Simulation summary

## Hf0.5Zr0.5O2:Ti (Pca2₁, Ti on 12.5% of cation sites), (001) film at 0% biaxial strain, one quasi-random Hf14Zr14Ti4O64 cell, single domain, axis 1 the long one and 3 along the polarization as counted from fluorite
DFT (PBEsol) results
remark: not checked against measurements
elastic stiffness coefficient c11 (Voigt notation): 293 GPa
elastic stiffness coefficient c22 (Voigt notation): 365 GPa
elastic stiffness coefficient c33 (Voigt notation): 355 GPa
elastic stiffness coefficient c23 (Voigt notation): 110 GPa
elastic stiffness coefficient c13 (Voigt notation): 71 GPa
elastic stiffness coefficient c12 (Voigt notation): 106 GPa

## wurtzite AlN co-doped with Zn (16.7% of cation sites) and Hf (16.7% of cation sites), (0001) film at 0% biaxial strain, one quasi-random Al32Zn8Hf8N48 cell, single domain
DFT (r2SCAN) results
remark: not checked against measurements
elastic stiffness coefficient c11 (Voigt notation): 320 GPa
elastic stiffness coefficient c12 (Voigt notation): 140 GPa
elastic stiffness coefficient c13 (Voigt notation): 121 GPa
elastic stiffness coefficient c33 (Voigt notation): 265 GPa
elastic stiffness coefficient c44 (Voigt notation): 96 GPa

## polar orthorhombic (Pca21) Hf0.5Zr0.5O2 with Sb on 18.8% of the cation sites and compensating vacancies on 4.69% of the O sites, stress-free, one quasi-random Hf13Zr13Sb6O61 cell, single domain, axis 1 the long one and 3 along the polarization as counted from fluorite
DFT (r2SCAN) results
remark: not checked against measurements
elastic stiffness coefficient c11 (Voigt notation): 253 GPa
elastic stiffness coefficient c22 (Voigt notation): 290 GPa
elastic stiffness coefficient c33 (Voigt notation): 302 GPa
elastic stiffness coefficient c23 (Voigt notation): 103 GPa
elastic stiffness coefficient c13 (Voigt notation): 72 GPa
elastic stiffness coefficient c12 (Voigt notation): 96 GPa

## polar orthorhombic HfO2 (space group Pca2₁), (101) film at 0% biaxial strain, single domain, axis 1 the long one and 3 along the polarization as counted from fluorite
DFT (r2SCAN) results
remark: not checked against measurements
elastic stiffness coefficient c11 (Voigt notation): 392 GPa
elastic stiffness coefficient c22 (Voigt notation): 419 GPa
elastic stiffness coefficient c33 (Voigt notation): 411 GPa
elastic stiffness coefficient c23 (Voigt notation): 134 GPa
elastic stiffness coefficient c13 (Voigt notation): 112 GPa
elastic stiffness coefficient c12 (Voigt notation): 149 GPa

## wz-GaN with Sc on 41.7% of all cation sites, added plane by plane to adjacent (0001) layers, stress-free, Ga28Sc20N48 cell, single domain
DFT (r2SCAN) results
remark: not checked against measurements
elastic stiffness coefficient c11 (Voigt notation): 277 GPa
elastic stiffness coefficient c12 (Voigt notation): 120 GPa
elastic stiffness coefficient c13 (Voigt notation): 116 GPa
elastic stiffness coefficient c33 (Voigt notation): 264 GPa
elastic stiffness coefficient c44 (Voigt notation): 62 GPa

## wurtzite-structure Ga0.75Sc0.25N with 12.5% of its cation sites occupied by Gd, stress-free, one quasi-random Ga30Sc12Gd6N48 cell, single domain
DFT (PBEsol) results
remark: not checked against measurements
elastic stiffness coefficient c11 (Voigt notation): 242 GPa
elastic stiffness coefficient c12 (Voigt notation): 134 GPa
elastic stiffness coefficient c13 (Voigt notation): 116 GPa
elastic stiffness coefficient c33 (Voigt notation): 191 GPa
elastic stiffness coefficient c44 (Voigt notation): 69 GPa

## vacancy-compensated Mg-doped wurtzite Al0.75Sc0.25N (Mg on 12.5% of cation sites, vacancies on 4.17% of N sites), stress-free, one quasi-random Al30Sc12Mg6N46 cell, single domain
DFT-LDA results
remark: not checked against measurements
elastic stiffness coefficient c11 (Voigt notation): 266 GPa
elastic stiffness coefficient c12 (Voigt notation): 140 GPa
elastic stiffness coefficient c13 (Voigt notation): 119 GPa
elastic stiffness coefficient c33 (Voigt notation): 165 GPa
elastic stiffness coefficient c44 (Voigt notation): 87 GPa

## wurtzite-structure Al0.75Sc0.25N with 8.33% of its cation sites occupied by Ga, stress-free, one quasi-random Al32Sc12Ga4N48 cell, single domain
DFT (r2SCAN) results
remark: not checked against measurements
elastic stiffness coefficient c11 (Voigt notation): 327 GPa
elastic stiffness coefficient c12 (Voigt notation): 145 GPa
elastic stiffness coefficient c13 (Voigt notation): 125 GPa
elastic stiffness coefficient c33 (Voigt notation): 257 GPa
elastic stiffness coefficient c44 (Voigt notation): 103 GPa

## wurtzite AlN with Sc on 8.33% of the cation sites, (0001) film at 0% biaxial strain, one quasi-random Al44Sc4N48 cell, single domain
DFT (PBEsol) results
remark: not checked against measurements
elastic stiffness coefficient c11 (Voigt notation): 352 GPa
elastic stiffness coefficient c12 (Voigt notation): 140 GPa
elastic stiffness coefficient c13 (Voigt notation): 117 GPa
elastic stiffness coefficient c33 (Voigt notation): 303 GPa
elastic stiffness coefficient c44 (Voigt notation): 106 GPa

## Sb-doped polar orthorhombic HfO2 (Pca2₁) with Sb on 18.8% of cation sites and charge-compensating vacancies on 4.69% of O sites, stress-free, one quasi-random Hf26Sb6O61 cell, single domain, axis 1 the long one and 3 along the polarization as counted from fluorite
DFT (r2SCAN) results
remark: not checked against measurements
elastic stiffness coefficient c11 (Voigt notation): 251 GPa
elastic stiffness coefficient c22 (Voigt notation): 277 GPa
elastic stiffness coefficient c33 (Voigt notation): 302 GPa
elastic stiffness coefficient c23 (Voigt notation): 93 GPa
elastic stiffness coefficient c13 (Voigt notation): 64 GPa
elastic stiffness coefficient c12 (Voigt notation): 90 GPa

## Si-doped polar orthorhombic (Pca2_1) ZrO2 with Si on 3.12% of the cation sites and uncompensated vacancies on 3.12% of the O sites, stress-free, one quasi-random Zr31SiO62 cell, single domain, axis 1 the long one and 3 along the polarization as counted from fluorite
DFT-LDA results
remark: not checked against measurements
elastic stiffness coefficient c11 (Voigt notation): 378 GPa
elastic stiffness coefficient c22 (Voigt notation): 379 GPa
elastic stiffness coefficient c33 (Voigt notation): 336 GPa
elastic stiffness coefficient c23 (Voigt notation): 132 GPa
elastic stiffness coefficient c13 (Voigt notation): 127 GPa
elastic stiffness coefficient c12 (Voigt notation): 164 GPa

## ZrO2:Ti (Pca2₁, Ti on 6.25% of cation sites), (001) film at +1% biaxial strain, one quasi-random Zr30Ti2O64 cell, single domain, axis 1 the long one and 3 along the polarization as counted from fluorite
DFT-LDA results
remark: not checked against measurements
elastic stiffness coefficient c11 (Voigt notation): 304 GPa
elastic stiffness coefficient c22 (Voigt notation): 365 GPa
elastic stiffness coefficient c33 (Voigt notation): 344 GPa
elastic stiffness coefficient c23 (Voigt notation): 108 GPa
elastic stiffness coefficient c13 (Voigt notation): 83 GPa
elastic stiffness coefficient c12 (Voigt notation): 104 GPa

## polar orthorhombic (Pca21) Hf0.5Zr0.5O2 with Ge on 6.25% of the cation sites and uncompensated vacancies on 1.56% of the O sites, stress-free, one quasi-random Hf15Zr15Ge2O63 cell, single domain, axis 1 the long one and 3 along the polarization as counted from fluorite
DFT (PBEsol) results
remark: not checked against measurements
elastic stiffness coefficient c11 (Voigt notation): 335 GPa
elastic stiffness coefficient c22 (Voigt notation): 355 GPa
elastic stiffness coefficient c33 (Voigt notation): 350 GPa
elastic stiffness coefficient c23 (Voigt notation): 119 GPa
elastic stiffness coefficient c13 (Voigt notation): 102 GPa
elastic stiffness coefficient c12 (Voigt notation): 128 GPa

## wz-GaN with Sc on 50% of all cation sites, added plane by plane to adjacent (0001) layers, stress-free, Ga24Sc24N48 cell, single domain
r2SCAN+rVV10 results
remark: not checked against measurements
elastic stiffness coefficient c11 (Voigt notation): 271 GPa
elastic stiffness coefficient c12 (Voigt notation): 119 GPa
elastic stiffness coefficient c13 (Voigt notation): 120 GPa
elastic stiffness coefficient c33 (Voigt notation): 244 GPa
elastic stiffness coefficient c44 (Voigt notation): 58 GPa

## polar o-Hf0.5Zr0.5O2 co-doped with cation-site Gd (6.25%) and anion-site F (3.12%), stress-free, one quasi-random Hf15Zr15Gd2O62F2 cell, single domain, axis 1 the long one and 3 along the polarization as counted from fluorite
hybrid DFT (HSE06) results
remark: not checked against measurements
elastic stiffness coefficient c11 (Voigt notation): 346 GPa
elastic stiffness coefficient c22 (Voigt notation): 396 GPa
elastic stiffness coefficient c33 (Voigt notation): 390 GPa
elastic stiffness coefficient c23 (Voigt notation): 130 GPa
elastic stiffness coefficient c13 (Voigt notation): 100 GPa
elastic stiffness coefficient c12 (Voigt notation): 134 GPa

## wurtzite GaN co-doped with Ca (16.7% of cation sites) and Sn (16.7% of cation sites), stress-free, one quasi-random Ga32Ca8Sn8N48 cell, single domain
r2SCAN+rVV10 results
remark: not checked against measurements
elastic stiffness coefficient c11 (Voigt notation): 256 GPa
elastic stiffness coefficient c12 (Voigt notation): 117 GPa
elastic stiffness coefficient c13 (Voigt notation): 100 GPa
elastic stiffness coefficient c33 (Voigt notation): 255 GPa
elastic stiffness coefficient c44 (Voigt notation): 67 GPa